DFT results

Compound	Space group	Case	Method	Remark	Result
rutile tin dioxide	P42/mnm	aluminum dopant on a tin site, charge +1, spin 1, about C1 symmetry, nucleus: Al with 6 O at 1.84 to 2.10 Å, part of the defect, 2.09 Å from the atom with the most spin	r2SCAN on HSE06 geometries	-	quadrupole coupling eQVzz/h of ²⁷Al 3.53 MHz; net spin on the atom (in its Voronoi cell) -0.015 electrons
theta-Al2O3	C2/m	vacancy of Al, charge -2, spin 1/2, on the Al site with 4 O at a mean 1.77 Å, about Cs symmetry, nucleus: Al with 6 O at 1.85 to 2.02 Å, 1.9 Å from the atom with the most spin, mean of 2 alike	r2SCAN on HSE06 geometries	-	quadrupole coupling eQVzz/h of ²⁷Al 3.39 MHz; net spin on the atom (in its Voronoi cell) -0.006 electrons
AlN (aluminum nitride)	-	phosphorus dopant on a nitrogen site, charge +3, spin 1/2, about C1 symmetry, nucleus: Al with 3 N at 1.82 to 1.87 Å and 1 P at 2.22 Å, 2.22 Å from the atom with the most spin	HSE	a lower, rearranged state exists	quadrupole coupling eQVzz/h of ²⁷Al 11.0 MHz; field-gradient asymmetry η 0.28; net spin on the atom (in its Voronoi cell) 0.001 electrons; net s spin on the atom (in its PAW sphere) -0.002 electrons; net p spin on the atom (in its PAW sphere) -0.003 electrons; net d spin on the atom (in its PAW sphere) 0.001 electrons
cubic diamond (carbon)	-	aluminum substitutional, charge 0, spin 1/2, about C3v symmetry, nucleus: Al with 4 C at 1.77 to 1.84 Å, part of the defect, 1.84 Å from the atom with the most spin	HSE	-	quadrupole coupling eQVzz/h of ²⁷Al 22.4 MHz; field-gradient asymmetry η 0.00; net spin on the atom (in its Voronoi cell) 0.063 electrons; net s spin on the atom (in its PAW sphere) -0.003 electrons; net p spin on the atom (in its PAW sphere) 0.057 electrons; net d spin on the atom (in its PAW sphere) 0.026 electrons